DFT results

Task: estimate the r2SCAN result for magnesite (magnesium carbonate).
Answer: theoretical band gap 5.6 eV

Task: estimate the r2SCAN result for a sheet of CuSnO2 (+1.5% biaxial strain in its plane) (remark: doubtful).
Answer: work function 5.2 eV

Task: estimate the PET-MAD-S 1.6 (machine-learned potential) result for TiSi2C3 (space group P3m1) (remark: without LO-TO splitting).
Answer: highest zone-center phonon frequency 878 cm-1

Task: estimate the PBE result for MnNiGa2 (space group Fm-3m).
Answer: mean Fermi velocity 3.423 10⁵ m/s

Task: estimate the PBE result for SrCaSn2O6 (space group P4/mmm).
Answer: mean electron effective mass 0.19 m_e

Q: What does r2SCAN give for hafnium silicon telluride (space group P4/nmm) (+3% [110] uniaxial strain)?
A: The theoretical band gap is 0.0 eV.

Q: What does rVV10 give for CrNbS4 (space group P-6m2) (at 2 gigapascals) (remark: doubtful)?
A: The lattice constant a is 3.220 Å, the lattice constant c is 11.83 Å, the density is 4.269 g/cm³, the mean distance to the nearest neighbour is 2.408 Å, the shortest distance from Nb to its first shell of neighbours is 2.467 Å and the longest distance from Nb to its first shell of neighbours is 2.467 Å.

Q: What does PBE give for CoNiCu (space group P3m1) (-1% [1-100] uniaxial strain)?
A: The volume is 11 Å³/atom.

Task: estimate the PET-MAD-S 1.6 (machine-learned potential) result for germanium (space group P43212).
Answer: transverse speed of sound in a polycrystal 2.701 km/s and elastic Debye temperature 322.6 K
In the lab, Ge (Fd-3m) shows a transverse speed of sound of 3.1 km/s (293 K) and a Debye temperature of 362 K.

Task: estimate the PBEsol result for SnC3 (space group P-4m2).
Answer: formation energy 1.4 eV/atom

Q: What does r2SCAN give for KLaSn2O6 (space group P4/mmm) (at 10 gigapascals)?
A: The theoretical smallest direct gap is 3.566 eV.

Q: What does revPBE give for CsH2SbO4 (space group P21) (-1.5% biaxial strain parallel to (001))?
A: The theoretical smallest direct gap is 2.800 eV.

Q: What does PBEsol give for Zn6SeS2Te3 (space group P31m)?
A: The volume is 24 Å³/atom.

Q: What does HSE06 give for a nanosheet of GeSnS2Se2 (+1.2% equibiaxial in-plane strain)?
A: The theoretical band gap is 1.0 eV.

Q: What does rev-vdW-DF2 give for Sc2Ge2Te5 (space group P-3m1) (at 2 GPa)?
A: The change in volume is -4.633 %.

Q: What does rev-vdW-DF2 give for AlB3N2As2 (space group Pmm2)?
A: The volume is 14 Å³/atom.